DFT results

LDA predicts that ordered In0.125Ga0.375Al0.5 (No. 6) (remark: doubtful: it includes the strain energy of another functional's geometry) has an energy of mixing ΔE_mix (reference states: GaAl and InAl, both in space group Pm) of 22.05 meV/atom.

PBEsol gives InGaAl2 (Pm) (remark: doubtful: the cell and its end members may not have kept one structure) an energy of mixing ΔE_mix (reference states: GaAl and InAl, both in space group Pm) of 30.3 meV/atom.